First-principles data

When MgBe4SiP2 (R-3m, rhombohedral) is calculated with DFT (r2SCAN), the total magnetic moment per atom is 0.0 μ_B/atom.